Calculated properties

compound & symmetry & system & theory & remark & result \\
\hline
single copper adatom on a bare RuAl(110) surface & - & - & RPBE & the same calculation in r2SCAN+rVV10 missed its lab check on metal adatoms & adatom binding energy relative to the free atom (negative = bound) -2.677 eV \\
free pair of neutral boron and silver atoms & - & lowest-energy electronic state found & scalar-relativistic r²SCAN & - & energy of the second-lowest electron configuration found relative to the lowest at r = 1 Å 0.37 eV; energy of the second-lowest electron configuration found relative to the lowest at r = 1.1 Å 0.31 eV; energy of the second-lowest electron configuration found relative to the lowest at r = 1.2 Å 0.26 eV; energy of the second-lowest electron configuration found relative to the lowest at r = 1.3 Å 0.24 eV; energy of the second-lowest electron configuration found relative to the lowest at r = 1.4 Å 0.24 eV; energy of the second-lowest electron configuration found relative to the lowest at r = 1.5 Å 0.25 eV \\
trifluoroacetylacetone (enol) adsorbed on bare anatase TiO2(101) & - & 0.86 intact molecules per nm² & r²SCAN+rVV10 & not checked against measurements & ΔE_ads (negative means binding) -1.26 eV \\
3R-MoS₂ & R3m & As interstitial defect & HSE06 & - & dNN(As–S) at q = +3 2.37 Å; dNN(As–S) at q = +2 2.30 Å; dNN(As–S) at q = +1 2.26 Å; dNN(As–S) at q = -1 1.99 Å \\